{"formula": "ordered Cd0.8Hg0.2Te", "sg": "P3m1", "xc": "DFT (PBE)", "remark": "doubtful: it includes the strain energy of another functional's geometry", "formation energy [eV/atom]": -0.34}